Task: estimate the hybrid DFT (HSE06) result for the Mg-vacancy pair (Mg_In–V_O) in bixbyite indium(III) oxide in Ia-3, #206 (In site type: 6 × O at mean 2.19 Å, spin polarization 1 μB at q = +2 and 0 μB at q = +1, metastable minimum used for q = +1) (remark: such barriers missed their lab check, and real ones can be far lower).
Answer: classical barrier for electron capture at charge state +2 (configuration-coordinate diagram) 0.14 eV

Task: estimate the hybrid DFT (HSE06) result for the Ti-H pair (Ti_Hf–H_i) in monoclinic hafnia (μ_tot(q = -1) = 0 μB, μ_tot(q = -2) = 1 μB, q = -1 in a metastable atomic configuration) (remark: one charge is never the lowest (negative U); the pair isn't bound at some charges; the host also self-traps holes; such barriers missed their lab check, and real ones can be far lower).
Answer: classical barrier to hole trapping by the defect in charge state -2, from configuration-coordinate curves 2.48 eV and hole capture barrier from Marcus theory (initial charge state -2) 1.93 eV

Task: estimate the hybrid DFT (HSE06) result for a Ni substitutional on Mg (Ni_Mg) in MgO (magnesia) (total spin moment of 1 μB in the +1 charge state and 2 μB in the 0 charge state) (remark: the carrier changes its orbital on the way; such barriers missed their lab check, and real ones can be far lower).
Answer: classical barrier for electron capture at charge state +1 (configuration-coordinate diagram) 2.31 eV and hole capture barrier from Marcus theory (initial charge state 0) 0.03 eV

Task: estimate the hybrid DFT (HSE06) result for Ta in an interstitial position (Ta_i) in corundum (aluminum oxide) (total spin moment of 1 μB in the +2 charge state and 2 μB in the +1 charge state) (remark: one charge is never the lowest (negative U); such barriers missed their lab check, and real ones can be far lower).
Answer: classical barrier for electron capture at charge state +2 (configuration-coordinate diagram) 0.75 eV and Marcus activation energy for electron capture by the defect in charge state +2 0.73 eV

Task: estimate the DFT (r2SCAN) result for Cd on Ga's site next to a vacancy of Ga in wurtzite GaN in P63mc (net spin 3 μB at charge -1 and 2 μB at charge -2) (remark: the spin is unsure; the pair isn't bound at some charges; the carrier moves to other atoms on the way, and a lower barrier may exist; such barriers missed their lab check, and real ones can be far lower).
Answer: classical barrier for electron capture at charge state -1 (configuration-coordinate diagram) 0.70 eV and Marcus activation energy for electron capture by the defect in charge state -1 0.40 eV

Q: What does DFT (r2SCAN) give for the N-vacancy pair (N_C–V_C) in 4H-silicon carbide (hk configuration on the C sublattice, M = 0 μB (q = +1) and 1 μB (q = 0), metastable geometry in the 0 charge state) (remark: the carrier changes its orbital on the way; from an extrapolated curve; such barriers missed their lab check, and real ones can be far lower)?
A: The classical barrier for electron capture at charge state +1 (configuration-coordinate diagram) is 0.04 eV.

Q: What does HISS give for a Cu substitutional on Ga (Cu_Ga) in GaP (gallium(III) phosphide) (total spin moment of 1 μB in the -1 charge state and 0 μB in the -2 charge state) (remark: from an extrapolated curve; such barriers missed their lab check, and real ones can be far lower)?
A: The classical barrier to hole trapping by the defect in charge state -2, from configuration-coordinate curves is 1.10 eV.

Task: estimate the DFT (r2SCAN) result for the Ge-Pt pair (Ge_Si–Pt_Si) in Si (silicon) (total spin moment of 0 μB in the +2 charge state and 1 μB in the +1 charge state) (remark: the pair isn't bound at some charges; one charge would lose its carrier to a band; such barriers missed their lab check, and real ones can be far lower).
Answer: classical barrier to hole trapping by the defect in charge state +1, from configuration-coordinate curves 0.03 eV

Task: estimate the DFT (r2SCAN) result for a P substitutional on Se (P_Se) in 2H-tungsten diselenide (total spin moment of 1 μB in the 0 charge state and 0 μB in the -1 charge state) (remark: depends on the cell's size; from an extrapolated curve; such barriers missed their lab check, and real ones can be far lower).
Answer: classical barrier to hole trapping by the defect in charge state -1, from configuration-coordinate curves 0.06 eV

Task: estimate the DFT (r2SCAN) result for the O vacancy (V_O) in bromellite (beryllia) (total spin moment of 0 μB in the 0 charge state and 1 μB in the -1 charge state) (remark: one charge is never the lowest (negative U); from an extrapolated curve; such barriers missed their lab check, and real ones can be far lower).
Answer: classical barrier for electron capture at charge state 0 (configuration-coordinate diagram) 0.07 eV and Marcus activation energy for electron capture by the defect in charge state 0 0.08 eV

Task: estimate the HISS result for the Te-vacancy pair (Te_As–V_As) in GaAs (gallium(III) arsenide) (total spin moment of 1 μB in the +1 charge state and 0 μB in the 0 charge state) (remark: one charge is never the lowest (negative U); one vibration describes it poorly; from an extrapolated curve; such barriers missed their lab check, and real ones can be far lower).
Answer: classical barrier to hole trapping by the defect in charge state 0, from configuration-coordinate curves 0.00 eV and hole capture barrier from Marcus theory (initial charge state 0) 0.00 eV

Q: What does DFT (r2SCAN) give for Al on the N site (Al_N) in AlN (aluminum nitride) (total spin moment of 0 μB in the +4 charge state and 1 μB in the +3 charge state) (remark: the same atoms are lower as another defect; one charge is never the lowest (negative U); an unsure charge correction; one vibration describes it poorly; from an extrapolated curve; such barriers missed their lab check, and real ones can be far lower)?
A: The classical barrier for electron capture at charge state +4 (configuration-coordinate diagram) is 2.35 eV.

Q: What does HISS give for the Mg-Ti pair (Mg_Si–Ti_Si) in beta-silicon nitride in P6_3/m, #176 (total spin moment of 1 μB in the +1 charge state and 0 μB in the 0 charge state) (remark: from an extrapolated curve; such barriers missed their lab check, and real ones can be far lower)?
A: The classical barrier to hole trapping by the defect in charge state 0, from configuration-coordinate curves is 0.03 eV and the hole capture barrier from Marcus theory (initial charge state 0) is 0.03 eV.

Q: What does DFT (r2SCAN) give for Hg on Ge's site in rutile GeO2 in P42/mnm (net spin 0 μB at charge +2 and 1 μB at charge +1) (remark: a lower electronic state was found; one charge would lose its carrier to a band; the carrier changes its orbital on the way; from an extrapolated curve; such barriers missed their lab check, and real ones can be far lower)?
A: The classical barrier for electron capture at charge state +2 (configuration-coordinate diagram) is 2.08 eV and the classical barrier to hole trapping by the defect in charge state +1, from configuration-coordinate curves is 0.51 eV.

Task: estimate the DFT (r2SCAN) result for the Al-H pair (Al_Zr–H_i) in ordered Hf0.5Zr0.5O2 in Pc, #7 (total spin moment of 1 μB in the +1 charge state and 0 μB in the 0 charge state) (remark: the same atoms are lower as another defect; one charge would lose its carrier to a band; such barriers missed their lab check, and real ones can be far lower).
Answer: classical barrier for electron capture at charge state +1 (configuration-coordinate diagram) 1.46 eV

Task: estimate the HISS result for Co on La's site in hexagonal La2O3 in P-3m1 (net spin 3 μB at charge -1 and 2 μB at charge -2, in a metastable form at charge -1) (remark: it has rearranged away from the named sites; the carrier changes its orbital on the way; from an extrapolated curve; such barriers missed their lab check, and real ones can be far lower).
Answer: classical barrier for electron capture at charge state -1 (configuration-coordinate diagram) 0.02 eV

Task: estimate the hybrid DFT (HSE06) result for an As substitutional on Zr (As_Zr) in monoclinic zirconium dioxide in P2_1/c, #14 (total spin moment of 0 μB in the +1 charge state and 1 μB in the 0 charge state) (remark: one charge is never the lowest (negative U); one vibration describes it poorly; from an extrapolated curve; such barriers missed their lab check, and real ones can be far lower).
Answer: classical barrier for electron capture at charge state +1 (configuration-coordinate diagram) 0.05 eV

Task: estimate the DFT (r2SCAN) result for Zn on Ga's site next to a vacancy of Ga in InGaZnO4 in P2/m (with its cations ordered, net spin 3 μB at charge +1 and 2 μB at charge 0, in a metastable form at charge +1) (remark: the same atoms are lower as another defect; one charge would lose its carrier to a band; one vibration describes it poorly; such barriers missed their lab check, and real ones can be far lower).
Answer: classical barrier for electron capture at charge state +1 (configuration-coordinate diagram) 1.86 eV

Task: estimate the DFT (r2SCAN) result for a Pb substitutional on Cd (Pb_Cd) in CdTe (cadmium telluride) (total spin moment of 1 μB in the +1 charge state and 0 μB in the 0 charge state) (remark: such barriers missed their lab check, and real ones can be far lower).
Answer: classical barrier for electron capture at charge state +1 (configuration-coordinate diagram) 0.57 eV, Marcus activation energy for electron capture by the defect in charge state +1 0.74 eV and hole capture barrier from Marcus theory (initial charge state 0) 0.01 eV

Q: What does HISS give for a Mn substitutional on Ti (Mn_Ti) in rutile titania in P4_2/mnm, #136 (total spin moment of 3 μB in the 0 charge state and 4 μB in the -1 charge state) (remark: depends on the cell's size; the host also self-traps holes; such barriers missed their lab check, and real ones can be far lower)?
A: The classical barrier to hole trapping by the defect in charge state -1, from configuration-coordinate curves is 0.06 eV and the hole capture barrier from Marcus theory (initial charge state -1) is 0.05 eV.

Task: estimate the HISS result for Cu on Y's site in cubic Y2O3 in Ia-3 (on the Y site with 6 O neighbours at a mean 2.28 Å, net spin 2 μB at charge +2 and 1 μB at charge +1) (remark: the same atoms are lower as another defect; the host also self-traps holes; such barriers missed their lab check, and real ones can be far lower).
Answer: classical barrier to hole trapping by the defect in charge state +1, from configuration-coordinate curves 0.03 eV and hole capture barrier from Marcus theory (initial charge state +1) 0.02 eV

Task: estimate the HISS result for the Al-N pair (Al_Ge–N_Ge) in Ge (germanium) (total spin moment of 1 μB in the -1 charge state and 0 μB in the -2 charge state) (remark: one charge is never the lowest (negative U); such barriers missed their lab check, and real ones can be far lower).
Answer: classical barrier for electron capture at charge state -1 (configuration-coordinate diagram) 0.00 eV, Marcus activation energy for electron capture by the defect in charge state -1 0.00 eV and hole capture barrier from Marcus theory (initial charge state -2) 0.10 eV

Task: estimate the HISS result for the H-O pair (H_i–O_i) in zinc-blende Si0.5Ge0.5 (alloy with ordered site occupancy, spin-only moment 0 μ_B at charge state +1, 1 μ_B at charge state 0, higher-energy metastable configuration at charge state +1) (remark: one charge is never the lowest (negative U); one vibration describes it poorly; such barriers missed their lab check, and real ones can be far lower).
Answer: classical barrier to hole trapping by the defect in charge state 0, from configuration-coordinate curves 0.08 eV

Task: estimate the hybrid DFT (HSE06) result for a Sc substitutional on Si (Sc_Si) in Si2N2O (disilicon dinitride oxide) in Cmc2_1, #36 (total spin moment of 2 μB in the +1 charge state and 1 μB in the 0 charge state) (remark: from an extrapolated curve; such barriers missed their lab check, and real ones can be far lower).
Answer: classical barrier to hole trapping by the defect in charge state 0, from configuration-coordinate curves 0.17 eV and hole capture barrier from Marcus theory (initial charge state 0) 0.18 eV